Simulation summary

Q: What does transition-state theory on r2SCAN+rVV10 give for the reaction [C4H12NSi]* + Ru(dmbd)(CO)3 → [C4H12NSi]Ru(dmbd)(CO)2* + CO (Ru(dmbd)(CO)3 = tricarbonyl(2,3-dimethylbutadiene)ruthenium) at a full inhibitor layer of bis(dimethylamino)dimethylsilane (bound by SiMe2(NMe2)2 + H* → SiC4H12N* + C2H7N; 2.1 per nm²) on amorphous SiO2 with 4.1 OH/nm² (1.45 nm² cell, gas at 10 Pa) (remark: not checked against measurements; an unconfirmed saddle; one patch of a glass that a learned potential made; the slab has a lower form; with estimated vibrations)?
A: The log10 of the site-normalized net reaction rate in s⁻¹ at 150 °C, with competing channels neglected is -17.5, the log10 of the site-normalized net reaction rate in s⁻¹ at 250 °C, with competing channels neglected is -14.8 and the log10 of the site-normalized net reaction rate in s⁻¹ at 350 °C, with competing channels neglected is -13.0.

Q: What does transition-state theory on r2SCAN+rVV10 give for the reaction O-H* + HfCl4 → O-HfCl3* + HCl at a full inhibitor layer of butylphosphonic acid (bound by BuPO3H2 + OH* → PC4H10O3* + H2O; 3.3 per nm²) on amorphous HfO2 with 6.7 OH per nm² (1.19 nm² cell, gas at 10 Pa) (remark: not checked against measurements; one patch of a glass that a learned potential made; the top may be a constrained point on the way into the layer; with estimated vibrations)?
A: The log10 of the site-normalized net reaction rate in s⁻¹ at 150 °C, with competing channels neglected is 1.5, the log10 of the site-normalized net reaction rate in s⁻¹ at 250 °C, with competing channels neglected is 2.1 and the log10 of the site-normalized net reaction rate in s⁻¹ at 350 °C, with competing channels neglected is 1.6.

Q: What does transition-state theory on r2SCAN+rVV10 give for the reaction Hf(NO3)4 → HfN4O12* (with its ring open) at a full inhibitor layer of (dimethylamino)trimethylsilane (bound by SiMe3(NMe2) → SiC5H14N* + ½ H2; 2.0 per nm²), less one molecule per cell, on clean W(110) surface (1.48 nm² cell, gas at 10 Pa) (remark: not checked against measurements; an upper limit; other bonds change too; with estimated vibrations)?
A: The log10 of the site-normalized net reaction rate in s⁻¹ at 150 °C, with competing channels neglected is 4.1, the log10 of the site-normalized net reaction rate in s⁻¹ at 250 °C, with competing channels neglected is 4.0 and the log10 of the site-normalized net reaction rate in s⁻¹ at 350 °C, with competing channels neglected is 4.0.

Task: estimate the transition-state theory on HSE06-D3(BJ)//r2SCAN+rVV10 result for the reaction O-H* + MoOCl4 → O-MoOCl3* + HCl at a full inhibitor layer of acetylacetone (enol) (bound by Hacac + OH* → C5H7O2* + H2O; 3.6 per nm²) on amorphous Al2O3 with 7.2 OH/nm² (1.11 nm² cell, gas at 10 Pa) (remark: not checked against measurements; a product has no bond to the surface, and might desorb; from a constrained structure, not a true saddle; one patch of a glass that a learned potential made; the adsorbed precursor is ionized, so this holds only at about one per cell; the slab has a lower form; with estimated vibrations).
Answer: log10 of the site-normalized net reaction rate in s⁻¹ at 250 °C, with competing channels neglected -11.6, log10 of the site-normalized net reaction rate in s⁻¹ at 400 °C, with competing channels neglected -9.1 and log10 of the site-normalized net reaction rate in s⁻¹ at 550 °C, with competing channels neglected -7.5

Task: estimate the transition-state theory on optB88-vdW//r2SCAN+rVV10 result for the reaction [C4H9S]* + Ru(EtCp)(NC4H4) → EtCp* + [C4H9S]Ru(NC4H4) (Ru(EtCp)(NC4H4) = (ethylcyclopentadienyl)(pyrrolyl)ruthenium) at a full inhibitor layer of butanethiol (bound by BuSH → C4H9S* + ½ H2; 5.7 per nm²), less one molecule per cell, on bare Ru(0001) (1.57 nm² cell, gas at 10 Pa) (remark: not checked against measurements; an inhibitor lifts off the surface, over an unknown barrier; from a constrained structure, not a true saddle; includes a rearrangement of the surface; the final products' energy is unknown; the top may be a constrained point on the way into the layer; with estimated vibrations).
Answer: log10 of the site-normalized net reaction rate in s⁻¹ at 150 °C, with competing channels neglected -25.3, log10 of the site-normalized net reaction rate in s⁻¹ at 250 °C, with competing channels neglected -20.7 and log10 of the site-normalized net reaction rate in s⁻¹ at 350 °C, with competing channels neglected -17.5

Q: What does transition-state theory on r2SCAN+rVV10 give for the reaction N-H* + Hf(NMe2)4 → N-Hf(NMe2)3* + HNMe2 (Hf(NMe2)4 = tetrakis(dimethylamido)hafnium) at a full inhibitor layer of methanesulfonic acid (bound by MeSO3H + NH2* → CH3SO3* + NH3; 3.4 per nm²), less one molecule per cell, on NH2/NH-terminated amorphous Si3N4 (4.3 NH2/nm², 4.3 NH/nm²) (1.16 nm² cell, gas at 10 Pa) (remark: not checked against measurements; its edge-sharing tetrahedra may be unusually reactive; one patch of a glass that a learned potential made; the slab has a lower form; with estimated vibrations)?
A: The log10 of the site-normalized net reaction rate in s⁻¹ at 150 °C, with competing channels neglected is -11.5, the log10 of the site-normalized net reaction rate in s⁻¹ at 250 °C, with competing channels neglected is -10.8 and the log10 of the site-normalized net reaction rate in s⁻¹ at 350 °C, with competing channels neglected is -10.3.

Q: What does transition-state theory on ωB97M-V//r2SCAN+rVV10 give for the reaction Ru(tmm)(CO)2* + H2 → RuH(CO)2(tmm·H)* (and then RuC6H8O2 leaves to the gas) on AlN(0001), with NH2 on three in four of the top Al atoms and NH3 on the rest, carrying the product of Ru(tmm)(CO)3 → Ru(tmm)(CO)2* + CO (1.00 nm² cell, gas at 10 Pa) (remark: not checked against measurements; an upper limit; the polar slab has an unscreened field; the precursor's own reaction is doubtful; the saddle may be that of another motion)?
A: The log10 of the site-normalized net reaction rate in s⁻¹ at 150 °C, with competing channels neglected is -6.0, the log10 of the site-normalized net reaction rate in s⁻¹ at 250 °C, with competing channels neglected is -4.1, the log10 of the site-normalized net reaction rate in s⁻¹ at 350 °C, with competing channels neglected is -2.8 and the log10 of the site-normalized net reaction rate in s⁻¹ at 450 °C, with competing channels neglected is -1.9.

Task: estimate the transition-state theory on optB88-vdW//r2SCAN+rVV10 result for the reaction MoCl5 → MoCl4* + Cl* at a full inhibitor layer of 2,2,6,6-tetramethyl-3,5-heptanedione (enol) (bound by Hthd → C11H19O2* + ½ H2; 1.3 per nm²), less one molecule per cell, on bare Mo(110) (1.54 nm² cell, gas at 10 Pa) (remark: not checked against measurements; an upper limit; its electronic state is in doubt; with estimated vibrations).
Answer: log10 of the site-normalized net reaction rate in s⁻¹ at 250 °C, with competing channels neglected 4.1, log10 of the site-normalized net reaction rate in s⁻¹ at 400 °C, with competing channels neglected 4.1 and log10 of the site-normalized net reaction rate in s⁻¹ at 550 °C, with competing channels neglected 4.0